{"formula": "formation of the H⁺/OH⁻ ion pair in electron collisions with free H2O molecules", "xc": "CCSD(T)//ωB97X-D3(BJ)", "remark": "not checked against measurements", "thermochemical threshold energy at 0 K [eV]": 16.86}
{"formula": "gas-phase dissociative ionization e⁻ + InCl2(NHtBu) → InCl(NHtBu) + Cl⁺ + 2 e⁻", "xc": "B2GP-PLYP-D3(BJ)//ωB97X-D3(BJ)", "remark": "not checked against measurements", "thermochemical threshold energy at 0 K [eV]": 16.68}
{"formula": "the gas-phase dissociative electron attachment e⁻ + AlCl2(OH) → AlCl2 + OH⁻", "xc": "r2SCAN-D4//ωB97X-D3(BJ)", "remark": "not checked against measurements", "thermochemical threshold energy at 0 K [eV]": 3.61}
{"formula": "gas-phase dissociative ionization e⁻ + GaMe3 → GaMe2 + CH3⁺ + 2 e⁻", "xc": "B2GP-PLYP-D3(BJ)//ωB97X-D3(BJ)", "remark": "not checked against measurements", "thermochemical threshold energy at 0 K [eV]": 12.95}